DFT results

r²SCAN with HSE06 band edges gives a Fe-for-Ba substitution in tetragonal perovskite BaTiO3 (remark: By its imaginary polar vibration the perfect crystal would distort at 0 K, and these numbers are for the undistorted form; this method failed its lab check on such levels) a (0/+) CTL below the CBM of 0.91 eV.